- CdSn2Te2Se in C2: DFT (LDA) (remark: doubtful: it includes the strain energy of another functional's geometry) ΔEf -0.3 eV/atom
- CaBa2Br6 in R-3m: r2SCAN+rVV10 average electron effective mass 0.89 m₀
- CsScSe2 in R-3m: DFT (r2SCAN) ΔEf -1.8 eV/atom
- Ca2Ag3 in Immm, on the lattice of Ca2Pd3: DFT (r2SCAN) total EPC strength λ 0.336, electronic mean free path at room temperature 8.832 nm
- zirconium disulfide in R-3m, +2% biaxial strain in the (0001) plane: MACE-MPA-0+D3(BJ) (machine-learned potential) energy difference ΔE with respect to the unstrained lattice 8.871 meV per atom, average in-plane normal stress (+ tensile, − compressive) 3.006 GPa
- Zn3S2Se in P-4m2: DFT-PBEsol volume 20 A^3/atom
- LuTi2InC in P4/mmm: hybrid DFT (HSE06) bulk modulus 133 GPa
- CoV in P4/mmm: SOGGA volume 11 A^3/atom